Simulation summary

With r2SCAN on r2SCAN+rVV10 geometries, we obtain for an F atom (in F5W; bonded to W; F-W 1.89 Å; one of 4 alike) of the adsorbed product of the step WF6 → WF5* + F* on adsorbate-free Pd(111) (adsorbed at a surface density of 0.95 × 10¹⁴ per cm²) (remark: the product may have lower forms) a F Bader charge (ground state) of -0.62 e, a final-state partial charge on F from Bader analysis, including the charge of the core hole of 0.00 e, a Bader electrons gained by the adsorbate upon core-hole creation (overestimates the charge transfer) of 0.64 and a spread of initial-state F 1s binding-energy shifts over like sites (maximum minus minimum) of 0.08 eV. Calculations on a surface F atom (bonded to Al, and to Mo of the adsorbate; 0.1 Å below the adsorbate-free surface's top heavy atom) beside intact adsorbed MoO2Cl2 on AlN(0001), with three F for every four top Al atoms (coverage 1.00 per nm²) with r2SCAN on r2SCAN+rVV10 geometries (remark: the slab has an unscreened polarization field; a bond of the surface opens) yield a F Bader charge (ground state) of -0.83 e and a final-state partial charge on F from Bader analysis, including the charge of the core hole of -0.05 e. With r2SCAN on r2SCAN+rVV10 geometries, we obtain for an F atom (bonded to Mo; accepting an H bond from O; one of 4 alike) of intact adsorbed MoF6 on hydroxylated hexagonal La2O3(0001) (10.0 OH/nm²) (adsorbed at a surface density of 0.83 × 10¹⁴ per cm²) (remark: one of several forms of this termination; the surface is metastable, as it has a lower form; a bond of the surface opens; a little less sure, as it converged slowly) a final-state partial charge on F from Bader analysis, including the charge of the core hole of 0.03 e and a Bader electrons gained by the adsorbate upon core-hole creation (overestimates the charge transfer) of 0.28. With r2SCAN on r2SCAN+rVV10 geometries, we obtain for a surface F atom (bonded to Hf, and to Ta of the adsorbate; 2.0 Å below the adsorbate-free surface's top heavy atom) beside intact adsorbed TaCl5 on F/a-HfO2 at 6.7 F atoms nm⁻² (adsorbed at a surface density of 0.84 × 10¹⁴ per cm²) (remark: one small patch, and a learned potential made the glass; the surface is metastable, as it has a lower form) a F Bader charge (ground state) of -0.75 e and a final-state partial charge on F from Bader analysis, including the charge of the core hole of -0.04 e.